DFT results

With r2SCAN+rVV10, we obtain for interstitial B at the coincidence interface of B20 CoSi(001) with two sheets of graphene (most stable site, one solute atom per 0.77 nm², matched at 4:15 surface cells, rotated by 15°, graphene strained by 0.8% and -3%) (remark: an idealized interface, with no sites tried inside the graphene; r2SCAN probably overstates its magnetism; may not be fully relaxed; the host has moments that may be an artifact; the interface was relaxed in a higher electronic state) a shortest B-Co distance from the solute of 2.00 Å, a shortest B-Si distance from the solute of 2.03 Å, a Bader charge of the B solute of -0.90 e and a Voronoi volume of the B solute of 8.3 Å³.